Hf₂ZrNi (#123), substitutional gold impurity at the nickel site (Au_Ni), 1 in every 8 substituted by PBEsol → substitution energy 0.0 eV
In3TiSn2O6 (C2/m) by HSE06 → E_f -1.4 eV per atom
KZrF5 (Immm), (001) surface, 9.1 Å film by r²SCAN → surface energy σ 0.2 J m⁻²
Pd₁₄AuBi (#123), neutral palladium vacancy defect (Vac_Pd) (site 2 of 5), 32-atom supercell by HSE06 → density of electronic states g(E) within roughly 0.4 eV on either side of the Fermi level 0.894 states/eV per atom